Calculated properties

crystal; lab value; functional; remark; result
tungsten diselenide (0001) [P6_3/mmc] covered by SrAg5(0001) [P6/mmm]; -; r²SCAN+rVV10 with HSE06 band edges; this method failed a lab check: a barrier's change between two metals on one substrate; "n-SBH 0.36 eV; p-SBH 1.05 eV"
Pm-3n Nb3Ge(110) on Fd-3m Ca2Nb2O7(110); -; r²SCAN+rVV10 with HSE06 band edges; this method failed a lab check: a barrier's change between two metals on one substrate; "n-SBH 0.30 eV; p-SBH 2.63 eV"
ScIr on an indium arsenide (001) substrate; -; r²SCAN with HSE06 band edges; this method failed its lab check; "n-SBH -0.63 eV; p-SBH 0.88 eV"
lanthanum gallate (100) (orthorhombic perovskite structure) with an antimony(0001) overlayer; -; r²SCAN+rVV10 with HSE06 band edges; -; n-SBH 2.42 eV
Zr6FeAl2 on a β-Ga2O3(001) substrate; -; r²SCAN with HSE06 band edges; this method failed its lab check; "n-SBH -0.12 eV; p-SBH 4.31 eV"
Cmcm NiB(111) on P2/c YTaO4(010); -; r²SCAN+rVV10 with HSE06 band edges; this method failed a lab check: a barrier's change between two metals on one substrate; "n-SBH 0.57 eV; p-SBH 5.07 eV"
P63/mmc Re(10-11) on I4/mcm AgAuF4(101); -; r²SCAN+rVV10 with HSE06 band edges; this method failed a lab check: a barrier's change between two metals on one substrate; "n-SBH 1.00 eV; p-SBH 1.30 eV"
Nb3Sn on α-Ga2O3(11-20); -; r²SCAN with HSE06 band edges; this method failed its lab check; "n-SBH 0.35 eV; p-SBH 4.27 eV"
LaSi on Si(001), with segregated Pt; -; r²SCAN with HSE06 band edges; this method failed its lab check; "n-SBH 0.26 eV; p-SBH 0.86 eV"
Gd3NbO7(010) [Cmcm] covered by LaNi2(100) [Fd-3m]; -; r²SCAN+rVV10 with HSE06 band edges; "this method failed a lab check: a barrier's change between two metals on one substrate; 4f levels left out"; "n-SBH 0.67 eV; p-SBH 3.59 eV"
NiAl(110) on Ga2O3(11−20) (corundum structure); -; r²SCAN+rVV10 with HSE06 band edges; -; n-SBH 0.73 eV
copper on a cadmium selenide (10-10) substrate; Cu on CdSe: Schottky barrier for electrons 0.33 eV (300 K, n-type, highest reported value); r²SCAN with HSE06 band edges; "this method failed a lab check: a barrier's change between two contacts on one III–V crystal; this method failed a lab check: a barrier's change between two nitrides or other such compounds on Si or Ge"; "n-SBH -0.01 eV; p-SBH 1.43 eV"
ruthenium monosilicide (110) [P2_13] covered by CaAg(001) [Cmcm]; -; r²SCAN+rVV10 with HSE06 band edges; this method failed a lab check: a barrier's change between two metals on one substrate; "n-SBH 0.46 eV; p-SBH 0.24 eV"
nickel disilicide (110)/ML germanium monosulfide junction; -; r²SCAN+rVV10 with HSE06 band edges; this method failed a lab check: a barrier's change between two contacts, against spectra; "n-SBH 1.21 eV; p-SBH 1.189 eV"
HfW2 on a SiGe(001) substrate; -; r²SCAN with HSE06 band edges; this method failed its lab check; "n-SBH 0.48 eV; p-SBH 0.56 eV"
CaGa2As2(10-14) [R-3m] covered by La2BiO2(103) [I4/mmm]; -; r²SCAN+rVV10 with HSE06 band edges; this method failed a lab check: a barrier's change between two metals on one substrate; "n-SBH 0.92 eV; p-SBH -0.52 eV"
ZrCu5 on a H-terminated diamond(111) substrate; -; r²SCAN with HSE06 band edges; this method failed its lab check; "n-SBH 4.35 eV; p-SBH 0.95 eV"
copper aluminum oxide (10-10) [P6_3/mmc] covered by molybdenum monocarbide (10-10) [P-6m2]; -; r²SCAN+rVV10 with HSE06 band edges; this method failed a lab check: a barrier's change between two metals on one substrate; "n-SBH 2.16 eV; p-SBH 1.34 eV"
calcium carbonate (10−14) (calcite structure) with a gold(111) overlayer; -; r²SCAN+rVV10 with HSE06 band edges; -; n-SBH 4.40 eV
tungsten diselenide (0001) [P6_3/mmc] covered by trivanadium silicide (111) [Pm-3n]; -; r²SCAN+rVV10 with HSE06 band edges; this method failed a lab check: a barrier's change between two metals on one substrate; "n-SBH 0.82 eV; p-SBH 0.60 eV"
cobalt(0001)/ML zirconium trisulfide junction; -; r²SCAN+rVV10 with HSE06 band edges; "the sheet didn't stay whole; this method failed a lab check: a barrier's change between two contacts, against spectra"; "n-SBH 0.153 eV; p-SBH 1.871 eV"
Pm-3n W(100) on Fm-3m RbI(100); -; r²SCAN+rVV10 with HSE06 band edges; this method failed a lab check: a barrier's change between two metals on one substrate; "n-SBH 1.57 eV; p-SBH 3.03 eV"
RhSn on a silicon(111) substrate; -; r²SCAN with HSE06 band edges; this method failed its lab check; "n-SBH 0.70 eV; p-SBH 0.42 eV"
copper indium telluride (110) [I-42d] covered by CuAl(11-2) [C2/m]; -; r²SCAN+rVV10 with HSE06 band edges; this method failed a lab check: a barrier's change between two metals on one substrate; "n-SBH 0.30 eV; p-SBH 0.53 eV"
a-La0.8Ta0.2O1.7 on InGaAs2; -; r²SCAN with hybrid band edges; "a learned potential made the glass; this method failed its lab check"; "ΔE_c (La0.8Ta0.2O1.7 relative to InGaAs2) 2.931 eV; ΔE_v (hole barrier) 2.033 eV"
titanium disilicide on an indium phosphide (110) substrate; -; r²SCAN with HSE06 band edges; "this method failed a lab check: a barrier's change between two contacts on one III–V crystal; this method failed a lab check: a barrier's change between two nitrides or other such compounds on Si or Ge"; "n-SBH 0.22 eV; p-SBH 1.11 eV"
Fm-3m Pt(100) on P-1 HfZrO4(101) [baddeleyite (-101)]; -; r²SCAN+rVV10 with HSE06 band edges; this method failed a lab check: a barrier's change between two metals on one substrate; "n-SBH 2.71 eV; p-SBH 2.66 eV"
indium oxide (100) [Ia-3] covered by Ta5N6(10-10) [P6_3/mcm]; -; r²SCAN+rVV10 with HSE06 band edges; this method failed a lab check: a barrier's change between two metals on one substrate; "n-SBH -0.40 eV; p-SBH 3.01 eV"
I4/mmm TaNi2(112) on Pnma GeS(100); -; r²SCAN+rVV10 with HSE06 band edges; this method failed a lab check: a barrier's change between two metals on one substrate; "n-SBH 0.80 eV; p-SBH 0.89 eV"
Fm-3m Ni(110) on Aea2 Si2CN4(100); -; r²SCAN+rVV10 with HSE06 band edges; this method failed a lab check: a barrier's change between two metals on one substrate; "n-SBH 3.50 eV; p-SBH 2.27 eV"
TiH2 on 3C-SiC(001); -; r²SCAN with HSE06 band edges; this method failed its lab check; "n-SBH 0.22 eV; p-SBH 2.00 eV"
scandium oxide (110) (bixbyite structure) with a palladium(111) overlayer; -; r²SCAN+rVV10 with HSE06 band edges; -; n-SBH 2.95 eV